Relaxed structures from a DFT study of gaseous Mn(NH2)(CO)3; name: amidotricarbonylmanganese

They can include metastable forms and fragments. An ion may have rearranged or come apart. Learned potentials proposed many of the starting structures.

The neutral form of Mn(NH2)(CO)3 (3 C, 2 H, 1 Mn, 1 N and 3 O atoms, singlet), relaxed in ωB97X-D3(BJ):
10
pbc="F F F"
Mn 0.043 0.143 -0.299
N 0.62 -1.278 -1.266
H 0.782 -2.243 -1.017
H 0.844 -1.165 -2.251
C -1.567 0.972 -0.146
O -2.606 1.438 -0.062
C 0.894 1.547 0.479
O 1.477 2.393 0.976
C -0.177 -0.643 1.29
O -0.31 -1.164 2.296

The cation of Mn(NH2)(CO)3 (3 C, 2 H, 1 Mn, 1 N and 3 O atoms, charge +1, sextet), relaxed in ωB97X-D3(BJ):
10
pbc="F F F"
Mn -0.05 -0.049 0.034
N 0.646 -1.337 -1.128
H 1.042 -2.229 -0.864
H 0.666 -1.275 -2.137
C -1.968 0.998 -0.704
O -2.91 1.419 -1.127
C 1.492 1.681 0.239
O 2.336 2.411 0.245
C -0.516 -0.633 2.203
O -0.738 -0.985 3.238

The anion of Mn(NH2)(CO)3 (3 C, 2 H, 1 Mn, 1 N and 3 O atoms, charge -1, doublet), relaxed in ωB97X-D3(BJ):
10
pbc="F F F"
Mn -0.122 -0.035 -0.176
N 0.719 -1.205 -1.386
H 0.707 -2.215 -1.33
H 1.415 -0.939 -2.071
C -1.62 0.904 0.004
O -2.61 1.511 0.101
C 0.838 1.417 0.234
O 1.453 2.338 0.591
C -0.341 -0.708 1.466
O -0.438 -1.069 2.568

The neutral form of Mn(NH2)(CO)2 (2 C, 2 H, 1 Mn, 1 N and 2 O atoms, quintet), relaxed in ωB97X-D3(BJ):
8
pbc="F F F"
Mn -0.031 -0.002 0.019
N -1.628 0.304 0.971
H -2.149 1.168 0.99
H -2.109 -0.368 1.551
C 1.099 1.163 -1.181
O 1.741 1.815 -1.857
C 1.191 -1.594 -0.187
O 1.886 -2.486 -0.306

The cation of Mn(NH2)(CO)2 (2 C, 2 H, 1 Mn, 1 N and 2 O atoms, charge +1, sextet), relaxed in ωB97X-D3(BJ):
8
pbc="F F F"
Mn -0.037 -0.005 0.005
N -1.6 0.318 0.92
H -2.115 1.189 0.926
H -2.092 -0.345 1.505
C 1.138 1.43 -1.322
O 1.679 2.168 -1.959
C 1.22 -1.904 -0.043
O 1.807 -2.851 -0.032

The anion of Mn(NH2)(CO)2 (2 C, 2 H, 1 Mn, 1 N and 2 O atoms, charge -1, quartet), relaxed in ωB97X-D3(BJ):
8
pbc="F F F"
Mn -0.117 0.022 0.076
N -1.714 0.349 1.134
H -2.208 1.228 1.208
H -2.195 -0.326 1.712
C 1.117 0.862 -1.116
O 1.954 1.219 -1.853
C 1.153 -1.327 -0.388
O 2.011 -2.025 -0.773
